When a (101̄1)-oriented surface of TaPd₃ (#194) (t_film = 13.2 Å) is calculated with HSE03, the electronic density of states near the Fermi level (within about 0.2 eV) is 0.396 states/eV per atom.

When the (110) surface of Y2ScAg (P4/mmm) (4.9 Å film) is calculated with HISS, the electronic density of states near the Fermi level (within about 0.2 eV) is 0.788 states/eV per atom.

We ran r2SCAN meta-GGA on a (112̄0)-oriented surface of NiAs-type NbS (#194) (t_film = 4.9 Å) (remark: doubtful) and found that its electronic density of states near the Fermi level (within about 0.2 eV) is 0.839 states/eV per atom.

When the (100) surface of CaCoSi (P4/nmm) (9.7 Å film) is calculated with DFT-LDA, the electronic density of states near the Fermi level (within about 0.2 eV) is 0.847 states/eV per atom.

When the (100) surface of CaYZn4 (Immm) (8.8 Å film) is calculated with EV93, the electronic density of states near the Fermi level (within about 0.2 eV) is 0.862 states/eV per atom.

We ran r2SCAN meta-GGA on a (100)-oriented surface of Pd₂Ge (#139) (t_film = 13.9 Å) and found that its electronic density of states near the Fermi level (within about 0.2 eV) is 0.397 states/eV per atom.

We ran DFT (PBEsol) on a (100)-oriented surface of Ni₃Ge (#139) (t_film = 3.6 Å) (remark: doubtful) and found that its electronic density of states near the Fermi level (within about 0.2 eV) is 1.184 states/eV per atom.

We ran HSE06 hybrid DFT on the (11-20) surface of YNbN2 (P63/mmc) (4.7 Å film) and found that its electronic density of states near the Fermi level (within about 0.2 eV) is 0.280 states/eV per atom.

We ran DFT (PBEsol) on a (110)-oriented surface of PdAuSn (#107) (t_film = 12.5 Å) and found that its electronic density of states near the Fermi level (within about 0.2 eV) is 0.305 states/eV per atom.

When ScTiO (#129) is calculated with DFT (PBEsol), the electronic density of states near the Fermi level (within about 0.2 eV) is 0.715 states/eV per atom, the arithmetic mean of the Voigt and Reuss shear moduli is 85.12 GPa, the Young's modulus (Voigt–Reuss–Hill average) is 216.5 GPa, the C11 is 248.5 GPa, the C12 is 108.8 GPa and the C13 is 119.0 GPa.

When YAu₄Zn₃ (#166) is calculated with DFT-LDA, the electronic density of states near the Fermi level (within about 0.2 eV) is 0.386 states/eV per atom.

We ran r2SCAN meta-GGA on MnFeHfSi2 (I-4m2) and found that its electronic density of states near the Fermi level (within about 0.2 eV) is 0.434 states/eV per atom, its spin polarization near E_F is -16.47 % and its largest single-site spin moment (m_max) is 2.565 Bohr magnetons.